Formula	Symmetry	System	Functional	Remark	Result
Σ65 (810)[001] symmetric tilt grain boundary in fcc Ir	-	-	LAK + Landauer transport	the same calculation in r2SCAN missed its lab check	resistance-area product 0.433 fΩ m²; ⟨R⟩, average electron reflection probability 46.4 %; specific Landauer conductance (per unit area) 1.071 ×10¹⁵ S/m²
AlCl3 on unpassivated TaC(100)	-	molecular adsorption, coverage 0.78 nm⁻²	vdW-DF2	the same calculation in r2SCAN+rVV10 missed its lab check; counts from the monomer, though the vapour can be largely dimers	adsorption energy (negative if bound) -2.00 eV
Nb<sub>2</sub>B<sub>3</sub>	Cmcm, No. 63	-	PBEsol	not checked against measurements	λ 0.374; λ<sub>tr</sub> (∥ a) 0.382; transport e-ph coupling strength in the b direction, λ<sub>tr</sub>,b 0.380; transport electron-phonon coupling strength λ<sub>tr</sub> for current along c 0.364; ω<sub>log</sub> 36.6 meV
a-Al<sub>2</sub>O<sub>3</sub> with a surface OH coverage of 7.2 per nm²	-	reaction O-H* + MoCl5 → O-MoCl4* + HCl at a full inhibitor layer of benzenethiol (bound by PhSH + OH* → C6H5S* + H2O; 2.7 per nm²), less one molecule per cell,, 1.11 nm² periodic slab model	rev-vdW-DF2//r²SCAN+rVV10	not checked against measurements; one patch of a glass that a learned potential made; the slab has a lower form	saddle-point energy relative to the isolated reactants -0.13 eV; surface reaction barrier starting from the adsorbed state 1.42 eV; E<sub>TS</sub>(inhibited) − E<sub>TS</sub>(uninhibited), each at its best site 0.88 eV; ΔE, separated reactants → adsorbed products -0.57 eV; reaction energy from the separated reactants to the separated products -0.41 eV
gas-phase ion-pair formation e⁻ + HfCl4(NCMe) → HfCl4⁻ + MeCN⁺ + e⁻	-	NCMe: acetonitrile	r²SCAN-D4//ωB97X-D3(BJ)	not checked against measurements	thermodynamic threshold (T = 0 K) 11.28 eV
a-InZnO (In:Zn = 1:3)	-	In atom (bonded to 6 O; 3.61 Å from the defect) at an O vacancy holding one H (charge -1; as H on metal; the missing O was bonded to 1 In and 3 Zn; nearest metals Zn at 1.5 Å, Zn at 1.7 Å, Zn at 1.8 Å, Zn at 2.6 Å and Zn at 2.9 Å)	r²SCAN	such values missed their lab check, which had only other elements; a learned potential made the glass; metals trap two of the electrons, and in HSE06 such forms are almost never as stable as charge +1	¹¹⁵In nuclear quadrupole coupling constant (C_Q) 143 MHz; electric field gradient asymmetry parameter 0.11
rhodium aluminide (RhAl)	Pm-3m, No. 221	random distribution of aluminum vacancies, 2.8 defects per 100 lattice sites, i.e. 6% of the Al sublattice	LDA on PBEsol geometries	-	DOS at E<sub>F</sub> 0.15 states/(eV atom)
Si(100)-(2×1), with one H on each dimer atom	-	reaction Hf(MeCp)2Me(OMe) → Hf(MeCp)2(OMe)* + Me* (opening one of the surface's Si-Si bonds; Hf(MeCp)2Me(OMe) = methoxo(methyl)bis(methylcyclopentadienyl)hafnium), 1.18 nm² cell	rev-vdW-DF2//r²SCAN+rVV10	r2SCAN+rVV10 missed its lab check on barriers; from a constrained structure, not a true saddle	surface reaction barrier starting from the adsorbed state 1.32 eV; saddle-point energy relative to the isolated reactants 0.66 eV
w-aluminum nitride	-	yttrium substituting for aluminum (Y<sub>Al</sub>), charge state 0, orientational average	PBEsol (partly with r²SCAN force constants) + T-matrix and Boltzmann transport	the same calculation in r2SCAN missed its lab check	lattice heat conductivity for 1 × 10¹⁷ defects per cubic centimetre at 300 K 311 W m⁻¹ K⁻¹; phonon heat conductivity for 1 × 10¹⁸ defects per cubic centimetre at 300 K 297 W m⁻¹ K⁻¹; κ<sub>L</sub> at 300 K with 1 × 10¹⁹ defects/cm³ 238 W m⁻¹ K⁻¹; phononic thermal conductivity at 300 K with 1 × 10²⁰ defects per cubic centimeter 123 W m⁻¹ K⁻¹; phononic thermal conductivity at 300 K with 1 × 10²¹ defects per cubic centimetre 38.5 W m⁻¹ K⁻¹
gaseous CdS	-	name: cadmium monosulfide	ωB97M-V without VV10//ωB97X-D3(BJ)	-	μ 6.50 D
LaMg2Ni	Cmcm	r2SCAN structure, axes a < c < b	PBEsol + Boltzmann transport with a constant mean free path	the same calculation in r2SCAN missed its lab check; a component's sign depends on the scattering that is assumed; so anisotropic that a polycrystal's value can lie far from the mean	ordinary R<sub>H</sub> at 295 K (H ∥ a, low-field limit, negative if electron-like) 8.05 ×10⁻¹⁰ m³/C; ordinary Hall coefficient for B ∥ b and ω<sub>cτ</sub> ≪ 1 at 295 K (R<sub>H</sub> < 0 for electrons) 0.002 ×10⁻¹⁰ m³/C; ordinary Hall coefficient R<sub>0</sub> in the low-field limit (T = 295 K, H ∥ c, negative for electrons) -4.48 ×10⁻¹⁰ m³/C; direction-averaged initial slope dρ_H/dB of the ordinary Hall resistivity at 295 K (negative if electron-like) 1.19 ×10⁻¹⁰ m³/C
the gas-phase ion-pair formation e⁻ + CH2=CHCN → CHCHCN⁺ (rearranged) + H⁻ + e⁻	-	parent molecule: acrylonitrile	B2GP-PLYP-D3(BJ)//ωB97X-D3(BJ)	not checked against measurements	thermodynamic threshold (T = 0 K) 13.16 eV